Computed values

| Compound | System | Method | Remark | N_contacts/A for N(film)–Hf(electrode) [per nm²] | Closest N(film)···Hf(electrode) contact [angstrom] | Average N(film)–Hf(electrode) bond length [angstrom] | N_contacts/A for Ga(film)–Hf(electrode) [per nm²] | Closest Ga(film)···Hf(electrode) contact [angstrom] | Average Ga(film)–Hf(electrode) bond length [angstrom] |
|---|---|---|---|---|---|---|---|---|---|
| wurtzite Ga0.67Sc0.33N(0001) film sandwiched between Hf-terminated HfN(111) electrodes under short-circuit conditions | 8 cation planes thick, ordered alloy with zigzag chains of the rarer cation, rock-salt HfN strained to fit the film, single domain, at the interface that the polarization points toward | r²SCAN+rVV10 | not checked against measurements; an interface reacted | 31.7 | 2.12 | 2.13 | 21.1 | 3.35 | 3.47 |